Calculated properties

Calculations on a substitutional titanium impurity at the indium site (Ti_{In}) (11-fold site) in Pd2In3 [P-3m1, #164] (16.7% Ti-doped) with MN15-L yield a D(E) averaged from about 0.4 eV below to about 0.4 eV above EF of 0.421 states/eV per atom.

With HSE06+D3(BJ), we obtain for a substitutional gold impurity at the indium site (Au_{In}) in Bi2Te3-type indium sesquitelluride (12.5% Au-doped) a D(E) averaged from about 0.4 eV below to about 0.4 eV above EF of 0.303 states/eV per atom.

With HSE06, we obtain for Ga7AlP7As [Cm] a computed largest Eg near the Fermi energy of 2.194 eV and a computed HOMO-LUMO gap of 2.194 eV.

With r2SCAN, we obtain for Zn substituting for Pt in PtPdAgGa [P4mm] (25% Zn) an a-axis length of 2.919 angstrom, a cell length c of 7.194 angstrom, an average distance from the impurity site to the 13 nearest atoms of 2.873 angstrom and a relative variation of the volume per atom of 0.202 %.

Calculations on a neutral cadmium antisite on the mercury site (Cd_{Hg}) in Cd5HgS3Se3 [P3m1, #156] (48-atom supercell, elemental reference states) with vdW-DF-cx (remark: doubtful: it includes the strain energy of another functional's geometry) yield a formation energy E_f of -0.84 eV.

With r2SCAN+D3(BJ)-ATM, we obtain for the (001) Cs3H2F surface [Immm, #71] (13.0 Å thick film) a surface energy per unit area of 0.27 J/m2.

Calculations on a (111)-cut slab of molybdenum(IV) oxide (MoO2) (with a thickness of about 8 Å) with HSEsol yield a conduction band minimum below the vacuum level of 3.76 eV.

With r2SCAN+SOC, we obtain for HfZrMo2Si2 [Pmn2_1, #31] a D(E) averaged from about 0.4 eV below to about 0.4 eV above EF of 0.421 states/eV per atom.

With PBEsol, we obtain for a (110)-cut slab of ZnAl3 (roughly 8 Å in thickness, a {100} face of the cubic parent, outermost aluminum substituted with gallium) a D(E) averaged from about 0.2 eV below to about 0.2 eV above EF of 0.467 states/eV per atom.

Calculations on the (111) surface of AuCu3-type YSn3 [Pm-3m] (5.4 Å film) with r2SCAN yield a surface energy per unit area of 0.55 J/m2.

With PBEsol, we obtain for dititanium trisulfide (Ti2S3) [R-3, #148] a D(E) averaged from about 0.4 eV below to about 0.4 eV above EF of 0.595 states/eV per atom.

With r2SCAN, we obtain for the (001) EuIrSn2 surface [Cmcm, #63] (11.2 Å thick film) a vacuum work function of 4.02 eV.

Calculations on a neutral indium antisite on the scandium site (In_{Sc}) (site 3 of 3) in Sc3InGa2N6 [Amm2, #38] (24-atom supercell, elemental reference states) with HSE06 (remark: doubtful: it includes the strain energy of another functional's geometry) yield a formation energy E_f of 4.69 eV.

Calculations on the (101) Pd2Ge surface [I4/mmm, #139] (13.3 Å thick film) with sX-LDA yield a computed VBM–CBM gap of 0.00 eV.

Calculations on Cd substituting for Y (next to 1 Sn and 5 Te) in Y4SnTe4 [C2/m] (8.33% Cd) with r2SCAN yield a D(E) averaged from about 0.4 eV below to about 0.4 eV above EF of 0.183 states/eV per atom.

With r2SCAN+D3(BJ), we obtain for a sheet of Ga2Te5 [Cmc21] (2 layers) a cleavage energy Ecl of 0.31 J/m2.

Calculations on the (11-20) ordered AlP0.5Sb0.5 surface [R3m, #160] (8.2 Å thick film) with PBEsol yield a conduction band minimum below the vacuum level of 4.35 eV.

Calculations on the (11-20) facet of rubidium bisulfide (RbHS) [R3m, #160] (10.3 Å thick film) with r2SCAN+D3(BJ) yield a conduction band minimum below the vacuum level of 1.26 eV.

With PBEsol+DMFT, we obtain for a neutral vacancy on the iron sublattice (V_{Fe}) in FePd6Al [P4/mmm, #123] (32-atom host supercell) a largest local d moment surviving at long times in the paramagnet of 2.964 μB and a maximum short-time (τ = 0) d-shell moment of 3.075 μB.

Calculations on Rb2K2Cd2SnSi [Amm2, #38] with r2SCAN yield a shear sound speed (polycrystalline) of 1.509 km s⁻¹ and a θD from the mean sound velocity of 149.7 K.

With r2SCAN+rVV10, we obtain for a neutral vacancy on the palladium sublattice (V_{Pd}) (next to 6 La and 3 Pd) in La3Pd4 [P2_1/m, #11] (28-atom host supercell) a D(E) averaged from about 0.4 eV below to about 0.4 eV above EF of 0.605 states/eV per atom.

With r2SCAN+SOC, we obtain for a substitutional strontium impurity at the barium site (Sr_{Ba}) in Ba2Au4AlGe3 [P-4m2, #115] (25% Sr-doped) a D(E) averaged from about 0.4 eV below to about 0.4 eV above EF of 0.406 states/eV per atom.

With HSE06, we obtain for a substitutional zinc impurity at the silver site (Zn_{Ag}) (site 1 of 2) in BaAg2SnSe3Te [P1, #1] (substituted fraction x = 1/8) (remark: doubtful: it includes the strain energy of another functional's geometry) a ΔE_sub of 0.52 eV.

Calculations on a neutral indium antisite on the ruthenium site (In_{Ru}) in Y2RuIn3 [P6_3/mmc, #194] (36-atom host supercell) with PBEsol yield a D(E) averaged from about 0.4 eV below to about 0.4 eV above EF of 0.564 states/eV per atom.

Calculations on a neutral vacancy on the magnesium sublattice (V_{Mg}) in Mg2Pt5Sb [Pbam, #55] (32-atom supercell, elemental reference states) with MS-B86bl (remark: doubtful: it includes the strain energy of another functional's geometry) yield a formation energy E_f of 2.29 eV.

Calculations on an isolated sheet of V2CS2 [P-3m1, #164] (3-layer stack) with rVV10 yield a D(E) averaged from about 0.2 eV below to about 0.2 eV above EF of 0.363 states/eV per atom.

With PBEsol, we obtain for the (001) facet of plutonium dodecaboride (PuB12) [Fm-3m, #225] (7.4 Å thick film) a surface energy per unit area of 4.12 J/m2.

With r2SCAN+D3(BJ)-ATM+SOC, we obtain for CsCdBiBr6 [P312, #149] an electron effective mass of 1.90 m_0.

Calculations on ZrScIr3In2 [Pm, #6] with r2SCAN yield a formation energy of -0.72 eV per atom.

Calculations on a neutral Cu interstitial in K3InCl6 [R-3] (30-atom cell) with DD-RSH-CAM (remark: doubtful) yield a computed largest Eg near the Fermi energy of 3.270 eV.

With HSE06, we obtain for a neutral vacancy on the silicon sublattice (V_{Si}) in Cu2SiTe4 [I-42m, #121] (35-atom host supercell) a D(E) averaged from about 0.4 eV below to about 0.4 eV above EF of 0.552 states/eV per atom.

With PBEsol, we obtain for a neutral vacancy on the antimony sublattice (V_{Sb}) (site 1 of 3) in InAl5P3Sb3 [P3m1, #156] (48-atom supercell, elemental reference states) (remark: doubtful) a formation energy E_f of 1.00 eV.